Q: What does r2SCAN, quasi-harmonic to first order give for terbium orthoniobate (TbNbO4) [I4_1/amd]?
A: The αc (300 K, r²SCAN) is 11.4 ×10⁻⁶ K⁻¹.